r²SCAN+rVV10 gives the reaction Ru(tmm)(CO)3 → RuC7H6O3(NH2)* (in which the surface's Si-N bond parts, with what it took from the surface in brackets; Ru(tmm)(CO)3 = tricarbonyl(trimethylenemethane)ruthenium) on non-crystalline Si<sub>3</sub>N<sub>4</sub> with 4.3 surface NH<sub>2</sub> and 4.3 surface NH per square nanometer (lateral cell area: 1.16 nm²) (remark: one patch of a glass that a learned potential made; the slab has a lower form) a d<sub>TS</sub>(O–Si) of the bond formed in the reaction of 2.17 Å, a d<sub>TS</sub>(C–N) of the bond formed in the reaction of 1.51 Å, a d<sub>TS</sub>(Si–N) of the bond cleaved in the reaction of 1.98 Å and a lower bound for the imaginary normal-mode frequency of the first-order saddle point of 155 cm⁻¹.